Compound & Symmetry & Case & Theory & Mean density of states in a window of roughly ±0.4 eV centred on E$_{F}$ [states/eV per atom] \\
\hline
Cu$_{2}$AgI$_{4}$ & I-4 & neutral silver on the copper site (Ag$_{Cu}$) (site 2 of 2), 35-atom cell & r2SCAN+rVV10 & 0.698 \\
Sn$_{4}$AgPt$_{2}$ & R-3m & aluminum substituting for tin (Al$_{Sn}$) (4-fold site), 1 in 16 & rev-vdW-DF2 & 0.359 \\